alpha-aluminum(III) oxide, pair made of a substitutional Hf impurity at the Al site and a substitutional Hf impurity at the Al site (HfAl–HfAl), charge -1, spin 1/2, about Ci symmetry, nucleus: O with 2 Al at 1.74 to 1.83 Å and 2 Hf at 2.09 to 2.11 Å, 2.09 Å from the atom with the most spin, mean of 2 alike by r2SCAN on HSE06 geometries => C_Q(¹⁷O) -2.11 MHz, Voronoi spin population of the atom 0.054 electrons
hafnium(IV) oxide (space group Pca21), pair made of a substitutional Si impurity at the Hf site and a substitutional Mg impurity at the Hf site (SiHf–MgHf), charge -3, spin 1/2, about C1 symmetry, nucleus: O with 1 Si at 1.67 Å, 1 Mg at 2.11 Å and 1 Hf at 2.14 Å, 1.67 Å from the atom with the most spin by HSE06 hybrid DFT (remark: the electron may be partly the host's own; the sign means little, as η is near 1) => C_Q(¹⁷O) 2.92 MHz, η_EFG 0.99